First-principles data

According to r2SCAN+rVV10 with HSE06 band edges, the P-3m1 SrMg2Sb2(10-11)/P21/c Bi2O3(010) interface has a conduction offset (film less substrate) of 0.53 eV. According to r2SCAN+rVV10 and r2SCAN, tetragonal ZnBeTe2 (space group No. 122) has a hole polaron mass of 0.49 m_e. According to r2SCAN+rVV10, monoclinic (C4N4S4Cl2)(PF6) (space group No. 15) has an energy above hull of 178 meV/atom, a cohesive energy of 4.33 eV/atom and a density of 2.19 g/cm³. According to r2SCAN+rVV10, monolayer Bi2Te2S stacked on monolayer MoSe2 has an interface dipole of 0.001 eV. According to r2SCAN+rVV10 and r2SCAN, triclinic ZnIn2TeSe3 (space group No. 1) has a hole polaron mass of 0.39 m_e. At the r²SCAN level, cubic Zn4B6O12Te (space group No. 217) (600 K) shows a frequency below which heat is carried in 100 nm grains (50%) of 127 cm-1 and a frequency below which heat is carried in 100 nm grains (90%) of 663 cm-1. At the r²SCAN level, the 197Au Mössbauer spectrum of AgAuSn4 (space group P2/m) shows a quadrupole splitting (Au) of -0.26 mm/s, a field gradient Vzz (Au) of -2.26 ×10²¹ V/m² and a field gradient's asymmetry (Au) of 0.78. At the r²SCAN level, Mg2Ti (space group P-3m1) (remark: The state that began with all its spins parallel has lost its moments, and lies 1.0 meV per spin above this order in r2SCAN, which is far less than parallel spins do in the model. So its spins don't follow the model, and none of these values can be relied on) shows a Neel temperature of 38 K, a mean field temperature of 77 K, a Curie Weiss temperature of -325 K and a magnon bandwidth of 130 meV. At the r²SCAN level, triclinic KCr4VSe8 (space group No. 2) shows a mean Bader charge (K) of 0.85 e, a mean Bader charge (Cr) of 1.25 e, a mean Bader charge (V) of 1.42 e and a mean Bader charge (Se) of -0.91 e. According to r2SCAN+SOC, tetragonal MnRh5Zn2 (space group No. 139) has an orbital moments (spins along [0 1 0.30], Mn) of 0.022 μB and an orbital moments (spins along [0 4 −1], Mn) of 0.024 μB. At the r2SCAN with HSE06's shift level, melt-quenched amorphous As26Ge26Ga17Se31 (remark: a learned potential made the glass; this method failed a lab check: Tauc gap, between like materials) shows a calculated Tauc gap of 0.762 eV. According to r2SCAN+SOC, tetragonal NiRh5Ga4 (space group No. 123) has a magnetic anisotropy constant of 0.057 MJ/m³ and a magnetic anisotropy energy of 0.047 meV per magnetic atom. According to r²SCAN, monoclinic CuWO3F2 (space group No. 11) has a rms displacement at 298 K (Cu, a) of 0.107 Å, a rms displacement at 298 K (Cu, b) of 0.088 Å, a rms displacement at 298 K (Cu, c) of 0.073 Å, a rms displacement at 298 K (W, a) of 0.057 Å, a rms displacement at 298 K (W, b) of 0.073 Å and a rms displacement at 298 K (W, c) of 0.060 Å. At the r²SCAN level, Ni2CuAuN (space group P4/mmm) shows a field gradient Vzz (Au) of -8.06 ×10²¹ V/m², a field gradient's asymmetry (Au) of 0.00, a quadrupole coupling size (Au) of 107 MHz and a highest NQR line (Au) of 53.3 MHz. According to r2SCAN+rVV10 with HSE06 band edges, substitutional manganese on the cadmium site (Mn_Cd) in cubic ordered Hg0.125Cd0.875Te (space group No. 216) (Wyckoff site 24g, x = 0.0, y = 0.25, z = 0.25, growth conditions minimizing the defect's E_form) has a formation energy with Fermi level in mid gap of 0.08 eV. According to r2SCAN with HSE06 band edges, the lead self-interstitial (Pb_i) in orthorhombic PbB4O7 (space group No. 31) (in the growth environment that most promotes this defect) (remark: further charges may be stable) has a formation energy with Fermi level at valence band top (charge +4) of -0.04 eV and a formation energy with Fermi level at valence band top (charge +3) of 0.98 eV.